The point defect V_Mg^0 in tetragonal MgLa2Ge2 in P4/mbm (30-atom cell) was studied in DFT (PBEsol), where its density of states within about 0.4 eV of the Fermi level equals 0.513 states/eV per atom.

Within DFT (PBEsol), the point defect Ta_Y (15-fold site) in hexagonal Y2Co12P7 in P-6 (1 in 4) is found to have a density of states within about 0.4 eV of the Fermi level of 0.726 states/eV per atom, a spin polarisation near the Fermi level of -15.38 %, a net spin moment of the cell of 9.049 μB and a largest spin moment on one atom of 0.821 μB.

Within DFT (PBEsol), the point defect Nb_Rh^0 in tetragonal NbRhCo2 in P4/mmm (32-atom cell) is found to have a density of states within about 0.4 eV of the Fermi level of 0.941 states/eV per atom.

Within r2SCAN meta-GGA, the point defect Ni_Ru in hexagonal Mg7Y3Ru in P63/mmc (1 in 4) is found to have a density of states within about 0.4 eV of the Fermi level of 0.635 states/eV per atom.

Within HSE06 hybrid DFT, triclinic Ti4Ta3NbC8 in P-1 is found to have a density of states within about 0.4 eV of the Fermi level of 0.242 states/eV per atom.

Within r2SCAN+rVV10, the point defect Pb_Ga in tetragonal Mn2Fe4Ga2C in P4/mmm (25% Pb) is found to have a density of states within about 0.4 eV of the Fermi level of 0.560 states/eV per atom, a spin polarisation near the Fermi level of -36.18 %, a net spin moment of the cell of 33.43 μB and a largest spin moment on one atom of 3.098 μB.

Within SOGGA11, orthorhombic NbW4Mo in Amm2 is found to have a density of states within about 0.4 eV of the Fermi level of 0.451 states/eV per atom.

Hf substituting for Ti in TiIrSi in Pnma (25% Hf) was studied in TASK, where its density of states within about 0.4 eV of the Fermi level equals 0.541 states/eV per atom.

Within DFT (PBEsol), the point defect Tl_In (3-fold site) in monoclinic Ba2AgIn2 in C2/m (1 in 12) is found to have a density of states within about 0.4 eV of the Fermi level of 0.595 states/eV per atom.

The point defect Ca_In in hexagonal Ti2InN in P63/mmc (1 in 8) was studied in optPBE-vdW, where its density of states within about 0.4 eV of the Fermi level equals 0.607 states/eV per atom.

The point defect V_Ir^0 in tetragonal Mg4IrCu3 in P4/mmm (32-atom cell) was studied in r2SCAN meta-GGA, where its density of states within about 0.4 eV of the Fermi level equals 0.339 states/eV per atom.

The point defect Bi_As in cubic Cu3AsS4 in P-43m (1 in 4) was studied in DFT (PBEsol), where its density of states within about 0.4 eV of the Fermi level equals 0.440 states/eV per atom.

Mg substituting for Ba (next to 8 Ba, 4 Ca and 2 Sr) in Ba2SrCa in P4mm (1 in 16) was studied in BLYP, where its density of states within about 0.4 eV of the Fermi level equals 1.228 states/eV per atom.

hexagonal Yb2Ni12As7 in P-6 was studied in BEEF-vdW, where its density of states within about 0.4 eV of the Fermi level equals 0.616 states/eV per atom.

Within DFT (PBEsol), As substituting for Ge in Mg3PdAl3Ge2 in P-62m (25% As) is found to have a density of states within about 0.4 eV of the Fermi level of 0.222 states/eV per atom.

Within DFT (PBEsol), a neutral Ni vacancy (site 2 of 5) in LaScNi10 in Pmmm (24-atom cell) is found to have a density of states within about 0.4 eV of the Fermi level of 1.209 states/eV per atom, a spin polarisation near the Fermi level of -24.04 %, a net spin moment of the cell of 4.893 μB and a largest spin moment on one atom of 0.421 μB.

Within DFT (PBEsol), rhombohedral CoNi5Al9 in R3 is found to have a density of states within about 0.4 eV of the Fermi level of 0.347 states/eV per atom and an energy of mixing from Co2Al3 and Ni2Al3 in the P-3m1 structure of -5.640 meV/atom.

tetragonal Ti2Ni2CuAl5 in P4/mbm was studied in HSE12, where its density of states within about 0.4 eV of the Fermi level equals 0.245 states/eV per atom.

Within r2SCAN meta-GGA, tetragonal Y2Pd4ZnSi3 in P-4m2 is found to have a density of states within about 0.4 eV of the Fermi level of 0.511 states/eV per atom.

cubic TiFe4In in F-43m was studied in MGGAC (remark: doubtful), where its density of states within about 0.4 eV of the Fermi level equals 0.789 states/eV per atom, its spin polarisation near the Fermi level equals -37.83 % and its largest spin moment on one atom equals 2.583 μB.

Within HISS, the point defect V_N^0 (site 2 of 2) in trigonal Hf8C3N3S2 in P-3m1 (48-atom cell) is found to have a density of states within about 0.4 eV of the Fermi level of 0.262 states/eV per atom.

Ni substituting for Li in β-LiPb in Pm-3m (6.25% Ni) was studied in vdW-DF-cx, where its density of states within about 0.4 eV of the Fermi level equals 0.382 states/eV per atom.

Within WC, the point defect W_V in tetragonal VCuAl in P4/nmm (1 in 8) is found to have a density of states within about 0.4 eV of the Fermi level of 0.534 states/eV per atom.

Within HSE06 hybrid DFT, the point defect V_Ag^0 (site 1 of 4) in triclinic MgAg8Sn2 in P-1 (33-atom cell) is found to have a density of states within about 0.4 eV of the Fermi level of 0.246 states/eV per atom.